Calculated properties

RhAsSe (space group P2₁3, #198) by r²SCAN → mean Bader charge on rhodium atoms 0.08 e, mean Bader charge on arsenic atoms 0.21 e, mean Bader charge on selenium atoms -0.30 e
NaHgOsO₄ (space group Cmcm, #63) by r2SCAN+rVV10 → V/N 19.0 Å3/atom
B2 ScAg (space group Pm3̄m, #221) by r²SCAN → CIELAB lightness L* 65, CIELAB a* (+ red, − green) 9, CIE b* -5, C* 10
SrCa₄Mg (space group P4/mmm, #123) by r²SCAN (remark: metallic, and in good metals electrons carry most of the heat) → carrier thermal conductivity at 300 K according to the Wiedemann–Franz law 48 W/mK, K/μ 1.79, speed of longitudinal sound waves 4.21 km/s, shear wave velocity 2.38 km/s, Debye-averaged speed of sound 2.65 km/s, Debye temperature TD 228 K, amorphous limit of the lattice thermal conductivity 0.42 W/mK